DFT results

## Co4Ni3Pt3Cu2 intermetallic (space group I4/mmm, tetragonal)
GGA-PBEsol results
energy of mixing from Co2Pt3Cu and Co2Ni3Cu in the P4/mmm structure: -17.58 meV/atom
Poisson's ratio (Hill average): 0.311
longitudinal speed of sound in a polycrystal: 5.265 km/s
transverse speed of sound in a polycrystal: 2.759 km/s
elastic Debye temperature: 403.0 K